With HSE06 on r2SCAN geometries, we obtain for an O atom (neighbours Zn at 1.94 Å (which has 3 O), Ga at 1.97 Å (5 O), Zn at 2.10 Å (5 O), In at 2.20 Å (6 O); 3.04 Å from the defect) at an O vacancy with one H 3.5 Å away (charge 0; as H on metal; the missing O was bonded to 1 In, 1 Ga and 2 Zn; the metals nearest to the vacant site are Zn at 1.6 Å, Ga at 2.1 Å, Zn at 2.2 Å, Zn at 2.2 Å and Zn at 3.6 Å) in amorphous InGaZnO4 (remark: a learned potential made the glass; this form is never the stable one in HSE06) a net s spin on the atom (in its PAW sphere) of 0.002 electrons and a net p spin on the atom (in its PAW sphere) of 0.029 electrons.
With HSE06 on r2SCAN geometries, we obtain for an O atom (neighbours Ga at 1.86 Å (which has 4 O), Ga at 1.89 Å (5 O), Ga at 1.99 Å (4 O); 2.48 Å from the defect) at an O vacancy (charge +1; the missing O was bonded to 2 Ga and 1 Zn; nearest metals Ga at 1.6 Å, Zn at 1.8 Å, Ga at 3.1 Å, Zn at 3.3 Å and Ga at 3.5 Å) in amorphous gallium-zinc oxide (2:1 Ga:Zn) (remark: a learned potential made the glass; this form is never the stable one in HSE06) a net s spin on the atom (in its PAW sphere) of 0.015 electrons and a net p spin on the atom (in its PAW sphere) of 0.075 electrons.